According to r2SCAN, Y2ScIn in P21/m, no. 11 has a field gradient Vzz (Sc) of 0.72 ×10²¹ V/m², a field gradient's asymmetry (Sc) of 0.71, a quadrupole coupling size (Sc) of 3.85 MHz, a highest NQR line (Sc) of 0.781 MHz, a field gradient Vzz (In) of 1.73 ×10²¹ V/m² and a field gradient's asymmetry (In) of 0.19.
According to r2SCAN, ScZrCu10 in Pmmm, no. 47 has a field gradient Vzz (Sc) of 3.50 ×10²¹ V/m², a field gradient's asymmetry (Sc) of 0.07, a quadrupole coupling size (Sc) of 18.6 MHz, a highest NQR line (Sc) of 3.99 MHz, a field gradient Vzz (Zr) of 6.56 ×10²¹ V/m² and a field gradient's asymmetry (Zr) of 0.13.